First-principles data

At the GGA-PBEsol level, GaInSe$_3$ (space group Cc) shows a Debye temperature from elastic constants of 194.2 K.

According to rigid-ion Morse (force field), SnSiO$_4$ (space group P6$_3$mc) has a Debye temperature from elastic constants of 359.5 K.

At the GGA-PBEsol level, GaIn$_4$P$_3$As$_2$ (space group Imm2) shows a Debye temperature from elastic constants of 286.4 K.

According to GGA-PBEsol, Mo$_7$W$_5$ (space group C2/m) has a Debye temperature from elastic constants of 418.6 K.